Compound  Functional  Remark  Work of separation (WoS) [J/m^2]
P-6m2 InSe(0001) covered by Pm-3n W(111)  r2SCAN+rVV10  this method failed a lab check: work of separation  2.03